Simulation summary

Calculations on the F_O-H_i complex in alpha-quartz silicon(IV) oxide (#154) (charge -1, spin 1/2, about C1 symmetry, nucleus: O with 2 Si at 1.60 to 1.66 Å, 1.66 Å from the atom with the most spin) with HSE06 (remark: this charge is never the stable one) yield a principal component of A(¹⁷O) with the smallest absolute value of -39.3 MHz, an oxygen-17 hyperfine interaction tensor eigenvalue with the middle absolute value of -40.5 MHz, a principal component of A(¹⁷O) with the largest absolute value of -81.2 MHz and a core-polarization contribution to the ¹⁷O isotropic hyperfine coupling constant of 10.2 MHz.